We ran vdW-DF-C09 on a cadmium-for-indium substitution (Cd_In) in a sheet of GaInSe₂ (1 out of 9) (remark: doubtful) and found that its WF is 5.83 eV.
We ran PBEsol+D3 on a free-standing 2D crystal of Cd₂I₃Cl (R3̄m) (2 layers thick) and found that its E_vac − E_CBM is 4.04 eV.
When the (010) BeLiBO₃ surface (P1̄) (4.0 Å slab) is calculated with GGA-PBE, the calculated band gap is 4.39 eV.
When the (010) CuAgS surface (Pnma) (4.0 Å slab) is calculated with GGA-PBEsol, the mean nearest-neighbour (NN) spacing is 2.219 Å, the slab thickness d between the centres of the outermost atoms is 3.167 Å and the shortest interatomic distance d_min is 2.151 Å.
When the (11-20) surface of HfTaNbC3 (P3m1) (6.4 Å film) is calculated with GGA-PBEsol, the DOS within ~0.2 eV of E_F is 0.409 states/eV per atom.
When Zr substituting for Hf (next to 2 C and 4 N) in TiHf2C2N (I4mm) (1 in 10) is calculated with GGA-PBEsol, the substitution energy E_sub is 0.14 eV.
We ran GGA-PBE on the (100) Al₂In₃As₂Sb₃ surface (Imm2) (8.9 Å slab) and found that its calculated direct gap E_g,dir is 0.728 eV.
We ran MACE-MPA-0 (machine-learned potential) on PtNiPd₆Ge₄Si₄ (Cm) and found that its shear sound speed (polycrystalline) is 2.408 km s⁻¹ and its Debye temperature Θ_D from the average sound velocity is 323.7 K.
When a germanium-for-indium substitution (Ge_In) (next to 4 P) in Ga₂In₂P₃As (R3m) (1 out of 8) is calculated with LAK (remark: doubtful: it includes the strain energy of another functional's geometry), the substitution energy E_sub is 1.62 eV.
We ran GGA-PBE on La4Sc3InO12 (P-1) and found that its effective mass of electrons is 1.97 mₑ.
We ran GGA-PBEsol on a germanium-for-gallium substitution (Ge_Ga) (next to 1 Ga, 1 S and 2 Te) in a sheet of Ga₄Te₂SeS (with 6.25% germanium) and found that its out-of-plane distance between the outermost atoms is 5.204 Å, its average bond length at the dopant site (4 nearest neighbors) is 2.542 Å and its ΔA_atom/A_atom is 0.918 %.
When AuP₂I (Pmma) is calculated with GGA-PBEsol, the formation energy from the elements is 0.04 eV per atom.